Calculated properties

zinc-blende CdTe (F-43m) | HSEsol | maximum phonon frequency at Γ with the non-analytical term correction 169 cm-1 | ω$_{LO}$(q → 0) 169 cm-1 [expt.: zone-centre LO phonon = 166 cm⁻¹ (single crystal, 293 K, polished on cloth, infrared reflectivity)]